Computed values

formula  system  method  remark  initial-state ΔBE(O 1s) vs. the O mean in the defect-free film [eV]  initial-state contribution to the O 1s binding energy shift, referenced to the same atom with no defect present [eV]
amorphous InGaZnO4  O atom (bonded to 2 In, 1 Ga and 1 Zn; 3.14 Å from the defect) at an O vacancy (charge 0; the missing O was bonded to 1 In and 2 Ga; nearest metals Ga at 1.6 Å, Ga at 1.8 Å, In at 2.3 Å, Zn at 2.9 Å and Zn at 3.0 Å)  r2SCAN  not checked against measurements; a learned potential made the glass; with the core hole its sign may differ  0.03  0.07